First-principles data

ordered Sn₀.₃₇₅Ge₀.₆₂₅ (space group P3m1), uniaxial strain ε = +2.25% along [112̄0] by GFN1-xTB (tight binding) => strain energy per atom 1.355 meV atom⁻¹, applied uniaxial stress (σ > 0 for tension) 0.806 GPa
beta-tridymite silica (space group P6₃/mmc), +2.4% isotropic strain within the (0001) plane by GGA-PBEsol => strain energy per atom 16.59 meV atom⁻¹, mean in-plane stress (negative in compression) 6.562 GPa